According to TASK, a-Al<sub>2</sub>O<sub>3</sub>/a-InGa<sub>3</sub>Zn<sub>2</sub>O<sub>8</sub> interface with a nearby oxygen vacancy (distance to interface 1 = 2.4 Å, in a-InGa<sub>3</sub>Zn<sub>2</sub>O<sub>8</sub>, nearest neighbors 2 × Ga, 2 × Zn) (remark: one site in one model; includes a wider rearrangement of the stack; not converged with the cell's size; a lower structure may be missing; the same calculation in HSE06 missed its lab check) has a U_eff = E(q+1) + E(q−1) − 2E(q) at q = +1 of -1.16 eV. At the HSE06 + one-dimensional multiphonon theory level, Be incorporated on the C sublattice (BeC) in 4H-SiC (space group No. 186) (at the k site of C, total magnetic moment 2 μ_B for q = 0 and 1 μ_B for q = -1) (remark: the same atoms are lower as another defect; the spin is unsure; the carrier changes its orbital on the way; from an extrapolated curve; other routes probably dominate; such values missed their lab check badly, and real capture can be far faster) shows a σ<sub>p</sub> (direct multiphonon, 150 K, q = -1) of 1.8e-19 cm², a σ<sub>p</sub> (direct multiphonon, 450 K, q = -1) of 5.1e-19 cm², a direct multiphonon rate coefficient for hole capture at T = 300 K into the defect with initial charge q = -1 of 2e-12 cm³/s and an E<sub>a</sub> of the hole-capture cross-section σ<sub>p</sub>(T) around 300 K (initial charge state q = -1) of 0.04 eV. According to ωB97M-V/C-PCM//B3LYP-D4, the aqueous cleavage of the Zn-O bond of Zn(OH)(H2O)2-OIn(OH)2(H2O) (a cluster model of an oxide of In, Ga, Zn or Sn, such as IGZO or ITO) by F⁻ (microsolvated by 3 extra waters, 1 mol/L etchant, metal binds the entering ligand first) (remark: this method missed its lab check; the metal has fewer neighbors than in many solids, so may react far more easily than its film; the metal may hold too few waters; ωB97M-V's barriers on metals are below measured ones; forms with a further bridge, which can be much lower, were left out) has a Gibbs free energy barrier at 25 °C (largest rise from the reactants or any preceding minimum) of 47.8 kJ/mol and a log10(k<sub>Eyring</sub>/s⁻¹) per bond at 25 °C with 1 mol/L etchant of 4.4. According to LAK on r2SCAN geometries, an O atom (bonded to 1 In and 3 Zn; 2.74 Å from the defect) at an O vacancy (charge 0; the missing O was bonded to 1 In and 3 Zn; nearest metals Zn at 1.6 Å, Zn at 1.8 Å, In at 1.9 Å, Zn at 3.1 Å and Zn at 3.2 Å) in amorphous In-Zn-O with In:Zn = 1:3 (remark: such values missed their lab check; a learned potential made the glass; it may ionize in a larger cell) has a C_Q (e²qQ/h) of ¹⁷O of -1.95 MHz. According to r2SCAN+rVV10, wurtzite Al0.75Sc0.25N with Zr on 6.25% of the cation sites and compensating vacancies on 2.08% of the cation sites ((0001) film at -2% biaxial strain, one quasi-random Al32Sc12Zr3N48 cell) (remark: not checked against measurements) has an a of 3.210 Å and a cell length c of 5.044 Å. At the DD-RSH-CAM level, Si incorporated on the C sublattice (SiC) in B<sub>4</sub>C (space group No. 8) (substitutional site 2a, coordination number 6 with B ligands, mean bond length at the site 1.74 Å) (remark: a charge may not be stable) shows a transition level ε(0/2−) measured from the VBM of 3.92 eV and a transition level ε(0/2−) measured down from the CBM of 0.10 eV. At the r2SCAN-D4//ωB97X-D3(BJ) level, gaseous SbHBr2 (name: dibromohydridoantimony) (remark: not checked against measurements) shows a vertical IP of 9.45 eV, an IP_ad (cation rearranges during geometry optimization) of 8.99 eV, an electron affinity (vertical) of 0.60 eV, an EA_ad of 2.05 eV and a vertical electron detachment energy of the anion of 3.47 eV. At the optB88-vdW//r2SCAN+rVV10 level, HfI4 adsorbed on a full inhibitor layer of acetic acid (bound by AcOH + NH2* → C2H3O2* + NH3; 4.3 per nm²) on amorphous Si<sub>3</sub>N<sub>4</sub> with 4.3 NH<sub>2</sub> and 4.3 NH per 100 Å² of surface (1.16 nm² supercell) (remark: not checked against measurements; one patch of a glass that a learned potential made; the slab has a lower form) shows an adsorption energy for molecular (undissociated) adsorption, negative if favorable of -1.33 eV.